DFT results

| formula | symmetry | system | method | remark | result |
|---|---|---|---|---|---|
| zinc-blende SiGe | F-43m | interstitial Ge, an ordered alloy, charge 0 | DFT (r2SCAN) | such values missed their lab check; metastable, as the same atoms form a lower defect; one k-point can split like atoms by about 0.3 eV | ΔE$_{B}$(Ge 2p) w.r.t. perfect bulk (initial-state approx., 1 atom, 1.3 Å from defect center) 0.11 eV; Ge 2p binding-energy shift from the defect-free crystal in the initial-state approximation (average of 2 atoms 2.4 Å from the defect center) 0.34 eV; Ge 2p binding-energy shift from the defect-free crystal in the initial-state approximation (average of 2 atoms 2.9 Å from the defect center) -0.15 eV; Ge 2p binding-energy shift from the defect-free crystal in the initial-state approximation (average of 4 atoms 4.5 Å from the defect center) 0.03 eV; Ge 2p binding-energy shift from the defect-free crystal in the initial-state approximation (average of 2 atoms 6.3 Å from the defect center) -0.17 eV |
| diamond-cubic germanium | - | tin-vacancy complex (Sn$_{Ge}$–V$_{Ge}$), -2 charge state, lattice parameters fixed at experimental values | DFT (r2SCAN) | such values missed their lab check; one k-point can split like atoms by about 0.3 eV | initial-state ΔE$_{B}$(Ge 2p) w.r.t. perfect crystal (avg. of 2 atoms at r = 2.8 Å from defect center, lower-valued of 2 site types at this r) -0.66 eV; initial-state ΔE$_{B}$(Ge 2p) w.r.t. perfect crystal (avg. of 4 atoms at r = 2.8 Å from defect center, higher-valued of 2 site types at this r) -0.58 eV; Ge 2p binding-energy shift from the defect-free crystal in the initial-state approximation (average of 4 atoms 4.2 Å from the defect center) -0.54 eV; initial-state ΔE$_{B}$(Ge 2p) w.r.t. perfect crystal (avg. of 2 atoms at r = 4.9 Å from defect center, lower-valued of 2 site types at this r) -0.28 eV; initial-state ΔE$_{B}$(Ge 2p) w.r.t. perfect crystal (avg. of 4 atoms at r = 4.9 Å from defect center, higher-valued of 2 site types at this r) -0.22 eV |